Calculated properties

formula & symmetry & case & functional & remark & result & experiment \\
\hline
orthorhombic TaNbPd$_4$ & Cmmm, no. 65 & - & PBEsol & - & lowest optical phonon at the zone centre (negative if imaginary) -25.86 cm⁻¹ & - \\
KNp2Te6 & Immm & - & HSE06 & - & calculated band gap 0.00 eV & - \\
orthorhombic Bi$_2$TeO$_6$ & Cmce, no. 64 & external pressure of 3 GPa & PBEsol & - & mean electron effective mass 0.46 m_e & - \\
rhombohedral niobium disulfide (NbS$_2$) & R-3m, no. 166 & (0001) plane strained biaxially by +2.4%, remaining dimensions unchanged & GFN1-xTB (tight binding) & - & density of states within about 0.2 eV of the Fermi level 1.198 states/eV per atom; mean Fermi velocity 1.666 10⁵ m/s; energy relative to the unstrained cell 6.226 meV/atom; mean in-plane stress, positive in tension 2.068 GPa & - \\
orthorhombic CuNi & Pmma, no. 51 & - & PBEsol & doubtful & mean Fermi velocity 1.912 10⁵ m/s & - \\
tetragonal Pd$_6$Si & P4/mmm, no. 123 & at the lattice parameters of Au$_6$Si & PET-OMat-S (machine-learned potential) & - & shear modulus (Hill average) 22.97 GPa; Young's modulus (Hill average) 61.28 GPa; elastic constant C11 87.95 GPa; elastic constant C12 52.13 GPa; elastic constant C13 46.92 GPa; elastic constant C33 86.80 GPa & - \\
Co5Ni3 & I-4m2 & - & r2SCAN & - & net magnetic moment 1.40 μB/atom & - \\
tetragonal silver indium selenide & - & [001] axis strained uniaxially by +1.6% & GW (G0W0@HSE06) & - & calculated smallest direct gap 0.991 eV; median energy of the optical transitions 5.117 eV & unstrained AgInSe2 (chalcopyrite, I-42d): band gap 1.24 eV \\
Hf5ZrC2P2 & Amm2 & +3% biaxial strain in the (100) plane, other dimensions held & PBEsol & - & density of states within about 0.2 eV of the Fermi level 0.380 states/eV per atom; energy relative to the unstrained cell 34.40 meV/atom; mean in-plane stress, positive in tension 10.90 GPa & - \\
orthorhombic ScAl$_2$Ga$_2$N$_5$ & Imm2, no. 44 & - & r2SCAN & - & bulk modulus 189 GPa & - \\
tetragonal Zn$_2$VSe$_4$ & I-4, no. 82 & (001) plane strained biaxially by +2.4%, remaining dimensions unchanged & r2SCAN & - & mean distance to the nearest neighbour 2.398 Å; shortest distance from V to its first shell of neighbours 2.366 Å; longest distance from V to its first shell of neighbours 2.366 Å & - \\
triclinic C$_{34}$H$_{20}$F$_4$O$_2$ & P-1, no. 2 & external pressure of 3 GPa & rVV10 & doubtful & hole mass (harmonic mean over directions) 1.359 m_e & - \\